When SrCaCu2O4 (space group P4/mmm) (+1% biaxial strain in the (001) plane) is calculated with MACE-MPA-0 (machine-learned potential), the cell volume per atom is 13 A^3/atom.
We ran DFT-PBEsol on AuFeOSe (space group Cmme) and found that its net magnetization is 0.0 μ_B/atom.